DFT-r2SCAN run on TiB (Pnma) finished: r2SCAN λ⟨ω²⟩ with spin-orbit correction where applied = 606 meV², r2SCAN logarithmically averaged phonon energy ħω_log, with the spin-orbit coupling correction if any = 39.0 meV, thermodynamic critical field H_c at 0 K = 0 mT
DFT-r2SCAN run on CNiZr3 (Cmcm, no. 63) finished: r2SCAN λ⟨ω²⟩ with spin-orbit correction where applied = 237 meV², logarithmic average phonon frequency ω_log = 20.2 meV
Eliashberg theory (on r2SCAN's linear response, with PBEsol's spin-orbit correction) run on Zr2PbC (P63/mmc) finished: r2SCAN λ⟨ω²⟩ with spin-orbit correction where applied = 358 meV², r2SCAN logarithmically averaged phonon energy ħω_log, with the spin-orbit coupling correction if any = 17.6 meV
Eliashberg theory (on r2SCAN's linear response, with PBEsol's spin-orbit correction) run on Pt7Cu (Fm-3m) finished: r2SCAN λ⟨ω²⟩ with spin-orbit correction where applied = 82 meV², logarithmic average phonon frequency ω_log = 11.5 meV
Eliashberg theory (on r2SCAN's linear response, with PBEsol's spin-orbit correction) run on Hg3In3Sc2 (Pmmm, no. 47) finished: r2SCAN λ⟨ω²⟩ with spin-orbit correction where applied = 71 meV², r2SCAN logarithmically averaged phonon energy ħω_log, with the spin-orbit coupling correction if any = 9.2 meV
Eliashberg theory (on r2SCAN's linear response, with PBEsol's spin-orbit correction) run on La4BiSe3 (Pmmm) finished: r2SCAN λ⟨ω²⟩ with spin-orbit correction where applied = 59 meV², logarithmic average phonon frequency ω_log = 10.5 meV
DFT-r2SCAN run on Rh7Si6Ti4 (Im-3m, no. 229) finished: r2SCAN λ⟨ω²⟩ with spin-orbit correction where applied = 151 meV², logarithmic average phonon frequency ω_log = 15.1 meV
DFT-r2SCAN run on GeS2Sc3 (Immm, no. 71) finished: r2SCAN λ⟨ω²⟩ with spin-orbit correction where applied = 182 meV², r2SCAN logarithmically averaged phonon energy ħω_log, with the spin-orbit coupling correction if any = 25.4 meV
DFT-r2SCAN run on Ca3LiNi (P2_1/m, no. 11) finished: r2SCAN λ⟨ω²⟩ with spin-orbit correction where applied = 62 meV², logarithmic average phonon frequency ω_log = 13.7 meV
Eliashberg theory (on r2SCAN's linear response, with PBEsol's spin-orbit correction) run on CsSnTl3 (Cmcm, no. 63) finished: r2SCAN λ⟨ω²⟩ with spin-orbit correction where applied = 23 meV², r2SCAN logarithmically averaged phonon energy ħω_log, with the spin-orbit coupling correction if any = 5.1 meV
DFT-r2SCAN run on AgCa6Pd2 (P-31m, no. 162) finished: r2SCAN λ⟨ω²⟩ with spin-orbit correction where applied = 34 meV², logarithmic average phonon frequency ω_log = 7.8 meV
DFT-r2SCAN run on S2Sc3Se2 (C2/m, no. 12) finished: r2SCAN λ⟨ω²⟩ with spin-orbit correction where applied = 178 meV², logarithmic average phonon frequency ω_log = 21.6 meV
DFT-r2SCAN run on CuNi2Si4 (R-3m, no. 166) finished: r2SCAN λ⟨ω²⟩ with spin-orbit correction where applied = 266 meV², r2SCAN logarithmically averaged phonon energy ħω_log, with the spin-orbit coupling correction if any = 21.5 meV
DFT-r2SCAN run on Al4Mo2Y (I4/mmm, no. 139) finished: r2SCAN λ⟨ω²⟩ with spin-orbit correction where applied = 182 meV², r2SCAN logarithmically averaged phonon energy ħω_log, with the spin-orbit coupling correction if any = 23.0 meV, clean-limit depairing current density = 0.00 MA/cm²
DFT-r2SCAN run on Ca2Ag5 (Ibam) finished: r2SCAN λ⟨ω²⟩ with spin-orbit correction where applied = 35 meV², r2SCAN logarithmically averaged phonon energy ħω_log, with the spin-orbit coupling correction if any = 8.5 meV
Eliashberg theory (on r2SCAN's linear response, with PBEsol's spin-orbit correction) run on Ba3Pd6Pb5 (Immm) finished: r2SCAN λ⟨ω²⟩ with spin-orbit correction where applied = 35 meV², r2SCAN logarithmically averaged phonon energy ħω_log, with the spin-orbit coupling correction if any = 5.9 meV
Eliashberg theory (on r2SCAN's linear response, with PBEsol's spin-orbit correction) run on Ir2Mg3Y4 (P2/m, no. 10) finished: r2SCAN λ⟨ω²⟩ with spin-orbit correction where applied = 91 meV², r2SCAN logarithmically averaged phonon energy ħω_log, with the spin-orbit coupling correction if any = 10.9 meV
Eliashberg theory (on r2SCAN's linear response, with PBEsol's spin-orbit correction) run on SnSb3 (R-3m) finished: r2SCAN λ⟨ω²⟩ with spin-orbit correction where applied = 52 meV², r2SCAN logarithmically averaged phonon energy ħω_log, with the spin-orbit coupling correction if any = 8.6 meV
DFT-r2SCAN run on As2Nd3Se (Immm, no. 71) finished: r2SCAN λ⟨ω²⟩ with spin-orbit correction where applied = 71 meV², logarithmic average phonon frequency ω_log = 15.6 meV
DFT-r2SCAN run on C3N4Ti8 (C2/m, no. 12) finished: r2SCAN λ⟨ω²⟩ with spin-orbit correction where applied = 722 meV², r2SCAN logarithmically averaged phonon energy ħω_log, with the spin-orbit coupling correction if any = 40.9 meV
DFT-r2SCAN run on NbPd7 (I4/mmm, no. 139) finished: r2SCAN λ⟨ω²⟩ with spin-orbit correction where applied = 40 meV², r2SCAN logarithmically averaged phonon energy ħω_log, with the spin-orbit coupling correction if any = 15.1 meV
Eliashberg theory (on r2SCAN's linear response, with PBEsol's spin-orbit correction) run on C2GaTa4 (Cmcm, no. 63) finished: r2SCAN λ⟨ω²⟩ with spin-orbit correction where applied = 405 meV², r2SCAN logarithmically averaged phonon energy ħω_log, with the spin-orbit coupling correction if any = 18.9 meV
DFT-r2SCAN run on Mn5Si3-type Si3Zr5 finished: r2SCAN λ⟨ω²⟩ with spin-orbit correction where applied = 137 meV², r2SCAN logarithmically averaged phonon energy ħω_log, with the spin-orbit coupling correction if any = 20.1 meV
Eliashberg theory (on r2SCAN's linear response, with PBEsol's spin-orbit correction) run on Al2Au2Sr (P4/nmm, no. 129) finished: r2SCAN λ⟨ω²⟩ with spin-orbit correction where applied = 140 meV², r2SCAN logarithmically averaged phonon energy ħω_log, with the spin-orbit coupling correction if any = 9.1 meV